First-principles data

According to scalar-relativistic CCSD(T), the Cs–Hf pair (neutral atoms, isolated) (lowest-energy electronic solution found, vs. two non-interacting atoms) (remark: not checked against measurements; lacks spin-orbit coupling, which matters here) has a pair interaction energy at an interatomic distance of 1.2 Å of 141.1 eV, a pair interaction energy at an interatomic distance of 1.3 Å of 97.31 eV, a pair interaction energy at an interatomic distance of 1.4 Å of 67.23 eV, a pair interaction energy at an interatomic distance of 1.5 Å of 46.65 eV, a pair interaction energy at an interatomic distance of 1.6 Å of 32.68 eV and a pair interaction energy at an interatomic distance of 1.8 Å of 16.00 eV.
At the DFT (r2SCAN) level, O-vacancy defect near the interface of an amorphous Al2O3 film on amorphous InGaZn4O7 (2.2 Å into the amorphous InGaZn4O7 from interface 1, total charge +2, reaction: H in the O vacancy + H on a nearby anion → the vacancy + H2) (remark: one path at one site in one model; the reactants have a lower arrangement; not checked against measurements) shows a forward activation energy of 1.31 eV and a reaction energy (negative = exothermic) of 1.06 eV.
At the DFT-PBEsol level, Cu GB diffusion in fcc Au (along the Σ7 (321)[-111] symmetric tilt GB) (remark: the same calculation in r2SCAN missed its lab check) shows a segregation energy from the energetically most favorable site in bulk gold (negative if exothermic) of -0.14 eV.
At the PBE0-D3(BJ)//ωB97X-D3(BJ) level, the gas-phase dissociative ionization e⁻ + SiMe3Et → SiMe2Et + CH3⁺ + 2 e⁻ (remark: not checked against measurements) shows a thermodynamic energy threshold E_thr at 0 K of 13.77 eV.